Simulation summary

## triclinic InB3AsPSb2 (P1, #1)
AM05 results
remark: doubtful: it includes the strain energy of another functional's geometry
energy of mixing from InB3P2Sb2 and InB3As2Sb2 in the C2 structure: 0.884 meV/atom